| Compound | Case | Method | Remark | E_sub (no ZPE or thermal corrections) [kJ/mol] | Sublimation enthalpy at 298 K from the static energy with a −2RT correction [kJ/mol] | Cohesive energy of the crystal relative to unrelaxed molecules [kJ/mol] | Negative of the intramolecular strain energy in the crystal [kJ/mol] |
|---|---|---|---|---|---|---|---|
| solid Mg(thd)2(en) | molecular crystal, space group P-1, 4 formula units per primitive cell, an ordered model of a disordered crystal | rev-vdW-DF2 | this method missed its lab check on differences between like compounds; this functional's sublimation energies depend on the pseudopotentials | 160.6 | 155.6 | 177.9 | -17.3 |